Sc3Mg3Rh2 in P-62m by r2SCAN meta-GGA => resistivity–mean free path product along the worst axis 24.0 ×10⁻¹⁶ Ω m²
VCrMn in P4mm, tetragonal by r2SCAN meta-GGA => resistivity–mean free path product along the worst axis 29.1 ×10⁻¹⁶ Ω m², spin polarization of the current 39 %
NiCoSe4 in C2/m, monoclinic by r²SCAN+rVV10 => resistivity–mean free path product along the worst axis 31.7 ×10⁻¹⁶ Ω m²
Zr2InBi2 in P4/mbm, tetragonal by r²SCAN+rVV10 => resistivity–mean free path product along the worst axis 32.5 ×10⁻¹⁶ Ω m²
Mg2Pt3Ga5 in Cmc2_1, orthorhombic by r2SCAN meta-GGA => resistivity–mean free path product along the worst axis 23.0 ×10⁻¹⁶ Ω m²
La5RhGa2 in Pbam by r2SCAN meta-GGA => resistivity–mean free path product along the worst axis 34.5 ×10⁻¹⁶ Ω m²
CrRhAsO6 in P-31c, trigonal by r²SCAN+U => resistivity–mean free path product along the worst axis 45.0 ×10⁻¹⁶ Ω m², spin polarization of the current 100 %
Am5V2O12 in C2/m, monoclinic by r²SCAN+U => resistivity–mean free path product along the worst axis 171 ×10⁻¹⁶ Ω m², spin polarization of the current 100 %
Ba3PdAg3 in C2/m by r2SCAN meta-GGA => resistivity–mean free path product along the worst axis 37.3 ×10⁻¹⁶ Ω m²
LaPdGa3 in I4mm, tetragonal by r2SCAN meta-GGA => resistivity–mean free path product along the worst axis 18.3 ×10⁻¹⁶ Ω m²
Sr4Mg3Zn in P4/mmm, tetragonal by r2SCAN meta-GGA => resistivity–mean free path product along the worst axis 17.7 ×10⁻¹⁶ Ω m²
Zr2P in Pnma by r2SCAN meta-GGA => resistivity–mean free path product along the worst axis 24.1 ×10⁻¹⁶ Ω m²
Nb6MoNi in I4/mmm by r2SCAN meta-GGA => resistivity–mean free path product along the worst axis 16.0 ×10⁻¹⁶ Ω m²
Nb2V4Mo3 in C2/m, monoclinic by r2SCAN meta-GGA => resistivity–mean free path product along the worst axis 8.74 ×10⁻¹⁶ Ω m², spin polarization of the current 14 %
HfP in R3m, rhombohedral by r2SCAN meta-GGA => resistivity–mean free path product along the worst axis 97.1 ×10⁻¹⁶ Ω m²
ScZrZnAl in P4mm, tetragonal by r2SCAN meta-GGA => resistivity–mean free path product along the worst axis 55.5 ×10⁻¹⁶ Ω m², spin polarization of the current -14 %
Ti3Zn2Ga2 in Cmmm, orthorhombic by r2SCAN meta-GGA => resistivity–mean free path product along the worst axis 36.4 ×10⁻¹⁶ Ω m²
TiV3Fe4 in P4/mmm by r2SCAN meta-GGA => resistivity–mean free path product along the worst axis 11.3 ×10⁻¹⁶ Ω m², spin polarization of the current 50 %
La2Ni2Al in Cmmm by r2SCAN meta-GGA => resistivity–mean free path product along the worst axis 27.6 ×10⁻¹⁶ Ω m²
MgZnGa3 in P2_1/m, monoclinic by r2SCAN meta-GGA => resistivity–mean free path product along the worst axis 12.9 ×10⁻¹⁶ Ω m²
LaYMn4Ge4 in P4/mmm, tetragonal by r2SCAN meta-GGA => resistivity–mean free path product along the worst axis 40.8 ×10⁻¹⁶ Ω m²
Mg6ZnBi in Amm2, orthorhombic by r2SCAN meta-GGA => resistivity–mean free path product along the worst axis 21.5 ×10⁻¹⁶ Ω m²
Mg2Au3Zn in P4/mmm, tetragonal by r2SCAN meta-GGA => resistivity–mean free path product along the worst axis 12.3 ×10⁻¹⁶ Ω m²
LaNiScS3 in P2_1/m, monoclinic by r2SCAN meta-GGA => resistivity–mean free path product along the worst axis 613 ×10⁻¹⁶ Ω m²